r²SCAN+rVV10 run on Pca2_1 Hf0.5Zr0.5O2 (011) slab in vacuum (6 cation layers), spontaneous polarization along c, Hf/Zr/Hf/Zr plane sequence, bare slab (remark: not checked against measurements; includes the effect of the field from its faces' net charge; it may have no barrier to the lower form; only metastable) finished: excess energy per surface area (mean of both faces, relative to the crystal) = 2.112 J/m², energy relative to the bulk monoclinic (P21/c) phase = 862.1 meV per cation, energy above the lowest structure found for this film = 198 meV per cation
r²SCAN+rVV10 run on a free-standing (100) film of 8 cation layers cut from tetragonal (P42/nmc) HfO2, indexed on a 3.6 × 3.6 × 5.2 Å cell, at -1.5% biaxial strain, bare (remark: not checked against measurements; the film left that phase as it relaxed, and what it became depends on the search) finished: excess energy per surface area (mean of both faces, relative to the equally strained crystal) = 1.647 J/m², energy relative to the bulk monoclinic (P21/c) phase without strain = 601.7 meV per cation, magnitude of the difference between its faces' vacuum levels = 0.00 eV
r²SCAN+rVV10 run on Pca2_1 ZrO2 (111) slab in vacuum (5 cation layers), polar axis: c, in-plane lattice: relaxed, reference area: as cut, adsorbates: none (remark: not checked against measurements; includes the effect of the field from its faces' net charge) finished: excess energy per surface area (mean of both faces, relative to the crystal) = 1.557 J/m², energy relative to the bulk monoclinic (P21/c) phase = 479.6 meV per cation